DFT results

Task: estimate the r2SCAN ΔSCF result for the complex formed by a S-for-O substitution and Cu in an interstitial position in monoclinic hafnium dioxide (P2<sub>1</sub>/c, monoclinic) (charge -1, on the O site with 3 Hf at 2.04 to 2.14 Å, atom: S with 4 Hf at 2.38 to 2.69 Å, 1 Cu at 2.49 Å and 7 O at 2.57 to 3.00 Å, part of the defect) (remark: such values missed their lab check, which had only other elements).
Answer: S 2p core-level binding energy shift relative to substitutional S on the O site in charge state 0 -0.23 eV, initial-state S 2p binding-energy shift with respect to the S_O defect with charge 0 0.01 eV and final-state contribution to the S 2p core-level shift relative to S on the O site in charge state 0 -0.24 eV